Relaxed structures from a DFT study of interstitial Li at the P core of the 30° Shockley partial in InP (F-43m)

They can include metastable forms and reference structures, such as a clean host or a free molecule. Learned potentials proposed many of the starting structures, and made any amorphous part.

The defect in the dipole's cell (In288LiP288, charge -1), relaxed in r2SCAN:
577
Lattice="22.3452 -20.4671 0.9988 21.172 20.4671 -0.9253 0 0 16.707" pbc="T T T"
P 13.011 9.794 -0.405
In 27.557 7.231 -0.255
P 27.526 9.789 -0.256
In 15.439 10.635 -0.274
In 29.92 10.674 -0.342
P 17.897 6.385 -0.227
P 25.151 6.379 -0.195
In 20.315 7.227 -0.191
P 20.292 9.785 -0.205
In 22.706 10.636 -0.201
P 15.47 13.196 -0.247
P 22.714 13.194 -0.159
In 17.894 14.044 -0.168
In 25.123 14.054 -0.196
In 25.223 3.824 -0.136
P 17.966 16.601 -0.072
P 25.172 16.609 -0.111
In 15.719 0.434 0.018
In 22.943 0.417 0.022
In 20.391 17.468 -0.048
P 13.313 -0.418 0.114
In 27.999 -2.979 0.234
In 13.489 -2.989 0.266
P 30.533 -7.23 0.392
P 11.088 -3.843 0.436
P 32.977 -3.742 0.369
In 11.14 -6.398 0.454
In 32.952 -6.322 0.484
P 8.739 -7.249 0.62
In 6.405 -2.97 0.758
In 35.417 -2.927 0.852
P 6.544 -0.417 0.927
In 4.172 0.44 0.975
P 42.947 -0.441 1.119
In 40.56 0.426 1.179
P 35.618 -0.396 1.284
P 4.425 2.993 1.252
In 6.878 3.815 1.32
P 6.932 6.382 1.428
In 35.928 3.886 1.52
P 35.975 6.437 1.557
In 9.367 7.202 1.615
P 11.892 2.946 1.747
P 33.523 3.129 1.69
In 31.151 7.3 1.701
P 31.132 9.846 1.729
In 11.798 10.674 1.665
P 14.25 6.392 1.767
P 28.768 6.392 1.827
P 16.66 9.791 1.824
In 26.315 10.631 1.84
In 14.299 3.834 1.854
In 28.83 3.832 1.887
P 21.528 6.376 1.903
In 16.674 7.233 1.851
In 23.939 7.225 1.893
P 23.907 9.78 1.885
In 19.08 10.638 1.881
P 19.1 13.196 1.922
P 26.306 13.183 1.882
In 21.516 14.052 1.937
P 31.265 -0.454 1.976
P 19.182 2.976 1.951
P 26.432 2.972 1.956
In 21.596 3.82 1.966
P 21.581 16.609 2.033
In 23.997 17.48 1.999
P 16.904 -0.423 2.142
P 24.18 -0.442 2.105
In 19.313 0.423 2.108
In 26.579 0.418 2.069
P 9.891 -0.555 2.208
P 19.531 -17.482 2.302
In 21.94 -16.62 2.258
P 22.011 -14.061 2.34
In 24.428 -13.211 2.349
P 19.588 -7.237 2.35
In 21.999 -6.392 2.336
P 21.932 -3.837 2.257
In 17.074 -2.976 2.279
In 24.345 -2.993 2.267
In 12.165 0.449 2.297
In 33.507 0.662 2.332
In 17.205 -13.191 2.397
P 24.45 -10.651 2.374
P 17.207 -10.637 2.42
In 19.615 -9.793 2.374
In 26.873 -9.811 2.42
P 26.861 -7.251 2.384
In 14.739 -6.383 2.428
P 14.673 -3.826 2.372
P 29.235 -3.84 2.355
In 31.654 -2.951 2.393
In 12.365 -9.773 2.54
In 29.282 -6.397 2.46
P 31.732 -10.686 2.562
P 12.331 -7.214 2.556
P 34.166 -7.217 2.601
In 9.926 -3.011 2.625
In 7.534 -6.429 2.731
In 36.6 -6.397 2.83
P 7.548 -3.891 2.818
P 36.66 -3.838 2.922
In 39.108 -3.009 3.022
P 3.01 -0.427 3.086
In 7.79 0.457 3.053
P 39.366 -0.46 3.247
In 0.614 0.432 3.156
In 36.977 0.371 3.355
P 8.099 2.981 3.441
P 37.101 2.955 3.57
P 10.583 6.323 3.738
In 34.774 7.283 3.652
In 10.568 3.736 3.763
In 32.382 3.992 3.804
P 32.347 6.52 3.792
In 13 7.216 3.837
P 13.009 9.791 3.774
In 29.927 10.659 3.835
In 27.559 7.238 3.917
P 27.526 9.792 3.92
In 15.434 10.639 3.903
P 15.46 13.203 3.93
P 15.538 2.972 3.972
P 30.039 2.97 3.961
In 17.958 3.823 4.027
In 25.22 3.823 4.035
P 17.894 6.38 3.952
P 25.154 6.379 3.978
In 20.313 7.225 3.987
P 20.29 9.783 3.971
In 22.705 10.635 3.977
P 22.715 13.193 4.018
In 17.886 14.045 4.012
In 25.125 14.053 3.985
In 30.125 0.39 4.103
P 22.818 2.97 4.06
P 17.951 16.602 4.116
P 25.173 16.611 4.076
In 20.375 17.47 4.129
P 27.737 -0.452 4.192
P 20.571 -0.435 4.183
In 15.712 0.426 4.249
In 22.968 0.417 4.176
P 23.139 -17.474 4.342
In 25.564 -16.618 4.344
In 20.713 -2.987 4.333
In 18.32 -16.63 4.399
P 25.636 -14.058 4.439
In 20.802 -13.211 4.432
P 23.214 -7.245 4.431
In 18.375 -6.391 4.435
P 18.31 -3.837 4.355
P 25.569 -3.849 4.373
In 27.987 -2.994 4.417
P 13.311 -0.434 4.412
P 18.394 -14.067 4.471
In 28.063 -13.216 4.507
P 20.819 -10.65 4.459
P 28.095 -10.65 4.522
In 16 -9.793 4.514
In 23.234 -9.802 4.458
P 15.971 -7.241 4.494
In 25.633 -6.405 4.461
P 32.989 -3.729 4.542
In 13.482 -2.986 4.478
P 13.596 -10.638 4.593
In 30.523 -9.798 4.631
P 30.535 -7.223 4.568
In 11.133 -6.391 4.679
In 32.954 -6.313 4.659
P 11.093 -3.83 4.73
P 8.739 -7.261 4.805
In 6.413 -3.001 4.938
In 35.455 -2.97 5.021
P 6.626 -0.441 5.138
In 33.59 0.655 5.129
In 4.226 0.437 5.188
P 42.897 -0.437 5.291
In 40.504 0.428 5.372
P 4.428 2.993 5.437
P 35.832 -0.471 5.485
In 6.865 3.841 5.516
P 6.926 6.4 5.612
In 35.954 3.893 5.67
P 35.981 6.441 5.723
In 9.363 7.211 5.796
In 11.796 10.676 5.841
P 11.837 2.881 5.928
P 33.565 3.105 5.86
P 14.231 6.356 5.945
In 31.143 7.295 5.902
P 31.133 9.836 5.914
In 14.269 3.787 6.03
In 28.818 3.831 6.028
P 28.76 6.39 5.999
In 16.657 7.215 6.026
P 16.651 9.777 5.998
In 26.316 10.626 6.018
P 19.202 2.978 6.124
P 26.422 2.97 6.128
In 21.611 3.825 6.142
P 21.534 6.379 6.078
In 23.945 7.225 6.067
P 23.907 9.779 6.061
In 19.073 10.626 6.057
P 19.095 13.185 6.095
P 26.304 13.178 6.064
In 21.51 14.045 6.112
P 31.468 -0.382 6.18
P 21.566 16.603 6.204
In 23.977 17.478 6.176
P 17.014 -0.441 6.285
P 24.154 -0.447 6.286
In 19.394 0.428 6.268
In 26.543 0.416 6.264
In 21.928 -16.618 6.435
P 21.929 -3.839 6.432
In 17.117 -2.993 6.447
In 24.341 -2.996 6.444
P 19.516 -17.48 6.479
P 22.005 -14.058 6.516
In 24.422 -13.204 6.526
In 19.615 -9.793 6.549
P 19.587 -7.238 6.525
In 21.997 -6.394 6.513
P 14.733 -3.87 6.523
P 29.26 -3.815 6.529
In 17.211 -13.19 6.568
P 17.208 -10.637 6.595
P 24.45 -10.644 6.551
In 26.874 -9.802 6.603
P 26.869 -7.239 6.563
In 14.77 -6.42 6.595
In 29.292 -6.379 6.636
In 31.682 -2.906 6.569
In 12.1 0.389 6.553
P 31.73 -10.68 6.741
In 12.386 -9.847 6.698
P 12.381 -7.308 6.694
P 34.162 -7.216 6.777
In 7.535 -6.446 6.913
In 9.935 -3.107 6.916
In 36.596 -6.401 7.018
P 7.531 -3.902 7.019
P 36.645 -3.844 7.128
In 39.084 -2.992 7.207
P 2.971 -0.428 7.239
In 0.587 0.438 7.305
In 7.663 0.44 7.319
P 39.303 -0.439 7.456
In 36.914 0.457 7.603
P 8.086 2.965 7.615
P 9.932 -0.636 7.763
P 37.097 3.012 7.76
In 34.772 7.251 7.832
P 10.576 6.319 7.911
P 13.006 9.788 7.948
In 10.562 3.734 7.951
In 32.365 3.897 7.953
P 32.356 6.449 7.96
In 12.996 7.213 8.011
In 29.916 10.644 8.015
P 15.563 2.973 8.137
P 29.998 2.997 8.128
P 17.899 6.388 8.125
In 27.556 7.221 8.098
P 20.288 9.784 8.148
P 27.52 9.776 8.098
In 15.434 10.629 8.079
P 15.464 13.191 8.106
In 30.176 0.45 8.21
P 22.824 2.97 8.241
In 17.975 3.834 8.194
In 25.228 3.822 8.216
P 25.15 6.376 8.157
In 20.318 7.229 8.161
In 22.702 10.632 8.153
P 22.703 13.187 8.196
In 17.887 14.041 8.184
In 25.111 14.041 8.163
P 27.781 -0.436 8.341
P 17.952 16.598 8.279
P 25.134 16.594 8.253
In 20.372 17.469 8.304
P 20.578 -0.435 8.38
In 15.868 0.437 8.369
In 22.971 0.417 8.37
P 23.13 -17.472 8.517
In 25.554 -16.612 8.524
P 18.323 -3.843 8.542
P 25.577 -3.839 8.549
In 20.722 -2.987 8.515
P 13.536 -0.493 8.465
In 18.329 -16.616 8.583
P 25.63 -14.053 8.615
In 20.802 -13.203 8.611
P 20.819 -10.644 8.638
In 23.234 -9.797 8.637
P 23.216 -7.239 8.609
In 18.379 -6.398 8.617
In 25.636 -6.397 8.638
In 13.558 -3.048 8.627
In 27.996 -2.98 8.587
P 18.393 -14.055 8.652
In 28.06 -13.219 8.698
P 28.092 -10.652 8.704
In 15.997 -9.81 8.695
P 15.978 -7.257 8.68
P 30.53 -7.224 8.747
P 32.976 -3.739 8.722
P 13.596 -10.669 8.78
In 30.518 -9.798 8.809
In 11.186 -6.58 8.819
In 32.95 -6.319 8.837
P 11.239 -4.068 8.831
P 8.744 -7.284 8.981
In 6.356 -2.998 9.12
In 35.417 -2.925 9.204
P 6.409 -0.444 9.328
In 4.071 0.462 9.382
P 42.92 -0.44 9.462
In 40.539 0.429 9.525
P 35.619 -0.393 9.635
P 4.408 3.002 9.619
In 6.87 3.808 9.708
P 6.926 6.375 9.796
In 35.928 3.884 9.877
P 35.972 6.435 9.918
P 9.988 -0.653 10.015
P 33.522 3.127 10.044
In 9.36 7.205 9.974
In 11.795 10.673 10.018
P 11.9 2.913 10.074
P 14.249 6.38 10.116
In 31.149 7.279 10.055
P 31.136 9.821 10.083
In 14.309 3.82 10.195
In 28.829 3.823 10.242
P 28.764 6.382 10.181
In 16.672 7.228 10.203
In 23.944 7.228 10.246
P 16.656 9.786 10.177
P 23.91 9.783 10.237
In 19.076 10.633 10.235
In 26.319 10.632 10.193
P 26.315 13.185 10.233
P 31.263 -0.453 10.332
P 19.201 2.98 10.3
P 26.43 2.968 10.311
In 21.609 3.827 10.317
P 21.534 6.382 10.255
P 19.09 13.19 10.275
In 21.504 14.045 10.292
In 26.579 0.415 10.427
P 21.55 16.601 10.386
In 23.959 17.473 10.357
P 17.014 -0.436 10.487
P 24.18 -0.441 10.468
In 12.265 0.393 10.467
In 19.393 0.431 10.465
In 21.928 -16.614 10.615
P 21.934 -3.836 10.617
In 17.128 -2.989 10.63
In 24.347 -2.993 10.624
P 19.52 -17.479 10.657
P 22.003 -14.055 10.694
In 24.42 -13.206 10.706
P 24.445 -10.646 10.73
In 19.613 -9.793 10.73
P 19.588 -7.237 10.711
P 26.858 -7.248 10.742
In 21.999 -6.392 10.693
P 14.748 -3.874 10.721
P 29.232 -3.838 10.71
In 31.652 -2.951 10.747
In 33.508 0.661 10.688
In 17.202 -13.194 10.754
P 17.205 -10.639 10.782
In 26.868 -9.808 10.783
In 14.776 -6.426 10.778
In 29.279 -6.395 10.816
In 9.984 -3.123 10.821
P 31.728 -10.684 10.916
In 12.395 -9.873 10.894
P 12.399 -7.34 10.903
P 34.163 -7.218 10.953
In 7.545 -6.423 11.081
In 36.598 -6.398 11.183
P 7.568 -3.876 11.159
P 36.655 -3.839 11.276
In 7.847 0.365 11.316
In 39.102 -3.008 11.378
P 2.913 -0.436 11.452
In 0.544 0.442 11.514
P 39.361 -0.459 11.602
In 36.973 0.372 11.711
P 8.153 2.902 11.772
P 37.096 2.957 11.93
In 34.777 7.274 12.025
In 10.604 3.727 12.106
P 10.589 6.314 12.079
P 13.009 9.791 12.124
In 32.382 3.988 12.161
P 32.348 6.517 12.151
In 13.004 7.217 12.184
In 29.925 10.649 12.182
P 15.556 2.979 12.314
P 30.038 2.968 12.318
P 17.901 6.385 12.302
P 25.153 6.378 12.333
In 20.318 7.228 12.339
In 27.558 7.234 12.271
P 20.292 9.784 12.324
P 27.524 9.786 12.273
In 15.434 10.64 12.256
In 22.706 10.635 12.329
P 15.457 13.203 12.284
In 25.122 14.051 12.331
P 22.817 2.971 12.417
In 17.972 3.83 12.372
In 25.22 3.822 12.391
P 22.713 13.192 12.368
In 17.883 14.044 12.367
P 25.164 16.606 12.412
In 15.773 0.433 12.533
In 22.972 0.419 12.546
In 30.125 0.389 12.461
P 17.944 16.601 12.472
In 20.366 17.468 12.49
P 13.399 -0.461 12.59
P 27.736 -0.451 12.552
P 20.576 -0.432 12.57
P 23.124 -17.47 12.698
In 25.551 -16.61 12.712
P 18.32 -3.835 12.732
P 25.567 -3.846 12.733
In 20.721 -2.985 12.698
In 18.314 -16.627 12.756
P 18.39 -14.064 12.831
P 25.63 -14.052 12.796
In 20.798 -13.208 12.79
P 20.815 -10.647 12.818
In 23.23 -9.8 12.816
P 23.211 -7.242 12.79
In 18.379 -6.39 12.801
In 25.631 -6.401 12.819
In 13.517 -3.014 12.783
In 27.986 -2.994 12.774
In 28.064 -13.227 12.878
P 28.095 -10.658 12.88
In 16.001 -9.796 12.88
P 15.977 -7.243 12.872
P 30.534 -7.226 12.923
P 11.159 -3.946 12.911
P 32.989 -3.73 12.897
P 13.6 -10.65 12.986
In 30.521 -9.801 12.988
In 11.164 -6.484 12.963
In 32.953 -6.314 13.013
P 8.745 -7.273 13.148
In 6.391 -2.965 13.267
In 35.455 -2.971 13.377
P 6.575 -0.418 13.423
In 4.194 0.434 13.499
In 33.592 0.654 13.486
P 42.876 -0.44 13.664
In 40.488 0.427 13.736
P 35.835 -0.473 13.843
P 4.436 2.986 13.782
In 6.904 3.766 13.862
In 35.953 3.895 14.034
P 6.941 6.346 13.959
P 35.981 6.444 14.098
In 9.369 7.192 14.145
P 33.565 3.105 14.218
In 11.796 10.671 14.193
P 11.892 2.944 14.257
P 14.25 6.386 14.293
In 31.144 7.305 14.257
P 31.132 9.847 14.269
P 9.864 -0.641 14.39
In 14.304 3.826 14.375
In 28.818 3.835 14.384
P 21.531 6.377 14.433
P 28.762 6.394 14.355
In 16.673 7.231 14.378
In 23.942 7.223 14.422
P 16.659 9.79 14.351
P 23.906 9.777 14.414
In 19.08 10.634 14.411
In 26.314 10.624 14.371
P 19.1 13.191 14.448
P 26.3 13.175 14.409
P 31.47 -0.382 14.535
P 19.192 2.978 14.481
P 26.422 2.972 14.484
In 21.603 3.821 14.498
In 21.516 14.049 14.465
In 23.992 17.478 14.523
In 12.136 0.417 14.614
In 19.346 0.427 14.637
In 26.541 0.418 14.625
P 21.578 16.605 14.556
P 16.946 -0.426 14.656
P 24.152 -0.445 14.655
P 19.511 -17.48 14.834
In 21.922 -16.616 14.793
P 21.927 -3.837 14.8
In 17.096 -2.979 14.805
In 24.34 -2.994 14.806
P 22.003 -14.057 14.872
In 17.21 -13.186 14.931
In 24.42 -13.203 14.883
P 24.45 -10.643 14.905
In 19.614 -9.79 14.911
P 19.585 -7.234 14.893
P 26.87 -7.239 14.916
In 21.996 -6.392 14.874
P 14.702 -3.838 14.89
P 29.261 -3.817 14.883
In 31.683 -2.907 14.924
P 17.206 -10.633 14.964
In 26.874 -9.802 14.956
In 14.753 -6.394 14.955
In 29.293 -6.38 14.991
In 9.897 -3.119 14.956
P 31.731 -10.694 15.091
In 12.376 -9.804 15.074
P 12.356 -7.255 15.074
P 34.162 -7.22 15.13
In 7.526 -6.441 15.25
P 7.518 -3.903 15.33
In 36.596 -6.402 15.373
P 36.646 -3.845 15.483
In 39.085 -2.994 15.566
P 2.982 -0.429 15.58
In 7.878 0.368 15.589
In 0.6 0.437 15.662
P 39.305 -0.442 15.824
In 36.916 0.453 15.963
P 8.136 2.922 15.974
P 37.1 3.008 16.117
In 34.765 7.284 16.196
In 10.588 3.727 16.297
In 32.367 3.907 16.308
P 10.59 6.316 16.262
P 32.356 6.461 16.316
In 13.004 7.22 16.363
P 15.542 2.982 16.497
P 30.001 3.003 16.482
In 30.179 0.455 16.564
P 22.817 2.97 16.597
In 17.96 3.828 16.552
Li 10.698 -1.038 16.736
P 20.541 -0.432 16.745
P 27.787 -0.434 16.696
P 23.138 -17.473 16.865
In 18.331 -16.618 16.94
In 25.566 -16.618 16.868
P 18.293 -3.829 16.906
P 25.581 -3.839 16.904
In 20.7 -2.984 16.874
P 18.397 -14.058 17.008
P 25.637 -14.058 16.964
In 20.805 -13.205 16.968
In 28.07 -13.231 17.032
P 28.097 -10.662 17.049
P 20.823 -10.646 16.993
In 23.237 -9.798 16.992
P 15.956 -7.23 17.045
P 23.22 -7.24 16.964
In 18.363 -6.385 16.976
In 25.638 -6.396 16.992
In 15.989 -9.786 17.055
P 13.582 -10.628 17.155
In 30.522 -9.805 17.159
